Simulation summary

1. orthorhombic TaRu2 in Pnma: r²SCAN states at the Fermi level 0.62 per eV per atom